Computed values

1. reaction Al(EtCp)Cl2* → Al(EtCp)Cl* + Cl* on Al/Co-terminated CoAl(110): harmonic transition-state theory on rev-vdW-DF2 (remark: this method missed its lab check on barriers) log10(k_f/s⁻¹) at 200 °C 11.8, log10(k_f/s⁻¹) at 300 °C 11.9, log10(k_f/s⁻¹) at 400 °C 12.0, log10 of the reverse rate coefficient in s⁻¹ per surface site at 300 °C, for unit coverages of the reacting species 10.2, log10 of the reactive sticking probability at 300 °C 0.0